| formula | case | method | remark | result |
|---|---|---|---|---|
| (010) surface of NiSi (indexed in Pnma with b as the shortest axis), initially clean, following adsorption of 10.6 bromine atoms per nm² | removal of one surface atom as SiBr4(g), simulation cell with a 1.13 nm² cross-section parallel to the surface | r²SCAN+rVV10 | not checked against measurements; a rebuilt layer, which a real surface needn't reach; an upper bound; the starting surface has a lower form | removal energy (at the easiest site found, with any ligands taken from the surface) 0.75 eV |
| dried amorphous SiO2, with strained, exposed Si and 1.4 free OH per nm² | C atom (bonded to 3 H and C; 2.2 Å above the adsorbate-free surface's top heavy atom) of intact adsorbed iPrOH, coverage 0.69 per nm² | HSE06 ΔSCF on r²SCAN+rVV10 geometries | not checked against measurements; one small patch, and a learned potential made the glass; the surface is metastable, as it has a lower form; at best metastable, as a reacted form is lower | core-level C 1s binding-energy shift (relative to C bonded to 3 H and C in gaseous iPrOH) 1.26 eV |
| gas-phase dissociative electron attachment e⁻ + SiH3(NEtMe) → SiH3⁻ + NEtMe | - | B2GP-PLYP-D3(BJ)//ωB97X-D3(BJ) | not checked against measurements | thermochemical threshold energy at 0 K 2.52 eV |
| rutile-structured TiO2 with Ti-site Si substitution (2 in 8 f.u.) | one stress-free SQS cell, Cm symmetry, axes of ideal rutile with a ≤ b, monodomain, T = 0 K, fixed strain | LDA | the same calculation in r2SCAN+rVV10 missed its lab check; a very soft mode makes the permittivity uncertain along one axis; the cell is polar, so this may be a frozen ferroelectric's response; its symmetry isn't settled; undoped rutile TiO2 comes out much too soft | mean static permittivity 266; static permittivity along a 372; static permittivity along b 372; static permittivity along c 53.3 |
| the fcc Cu(111) / 4 atomic planes of bcc Nb(110) / fcc Cu(111) junction | listed from the bottom up, matched at 14:10:14 surface cells, strained by up to 2.1%, each crystal's close-packed rows turned from the last one's by 9° then 9°, the two leads aligned | PBEsol | the same calculation in r2SCAN missed its lab check; an idealized interface | work of adhesion (between the Nb and the upper Cu) 3.39 J/m² |
| reaction MoO2(acac)2(g) + 3 H2O(g) → Mo(s) + 1/2 C2H4(g) + 9 HCHO(g) | acac: acetylacetonate | CCSD(T) with measured sublimation enthalpies | - | reaction enthalpy at 298 K 10.05 eV |
| noncentrosymmetric orthorhombic Pca2₁ polymorph of HfO2 | (111) film, equibiaxial strain 0% (tensile positive) | r²SCAN+rVV10 | - | effective coordination number of Hf 6.8; mean bond length of Hf 2.132 Å; effective coordination number of O 3.4; mean bond length of O 2.131 Å |
| Mg-Si co-doped wurtzite AlN with 25% Mg and 25% Si on the cation sites | zero pressure, one Al24Mg12Si12N48 SQS, single-domain state | PBEsol | not checked against measurements | piezoelectric constant e33 1.54 C/m²; piezoelectric constant e31 -0.59 C/m²; piezoelectric constant e15 -0.31 C/m²; piezoelectric constant e31,f of a clamped film -1.10 C/m² |